Simulation summary

CdPtSn in F$\bar{4}$3m, cubic / PET-MAD-S 1.6 (machine-learned potential) / Hill-averaged shear modulus G$_H$ 19.53 GPa / VRH Young's modulus 54.94 GPa / c$_{11}$ 125.8 GPa / c$_{12}$ 84.03 GPa / c$_{44}$ 18.67 GPa / Hill-averaged Poisson ratio 0.406
SnSi$_4$C$_5$ in I$\bar{4}$m2, tetragonal / r²SCAN / Hill-averaged shear modulus G$_H$ 168.3 GPa / VRH Young's modulus 396.7 GPa / c$_{11}$ 470.1 GPa / c$_{12}$ 22.64 GPa / c$_{13}$ 126.4 GPa
BaSr$_3$Pt$_2$I$_2$ in Pm, monoclinic / PET-MAD-S 1.6 (machine-learned potential) / Hill-averaged shear modulus G$_H$ 14.52 GPa / VRH Young's modulus 37.61 GPa / highest zone-center phonon frequency of the computed cell 144.2 cm-1 / energy of mixing ΔE$_{mix}$ (reference states: Sr$_2$PtI and Ba$_2$PtI, both in space group P21/m) 17.68 meV atom⁻¹ / Hill-averaged Poisson ratio 0.296 / polycrystalline longitudinal elastic wave velocity v$_l$ 2.780 km/s
CaSnWO$_6$ in P312, trigonal / LDA / Hill-averaged shear modulus G$_H$ 49.18 GPa / VRH Young's modulus 128.2 GPa / c$_{11}$ 244.7 GPa / c$_{12}$ 131.8 GPa / c$_{13}$ 65.29 GPa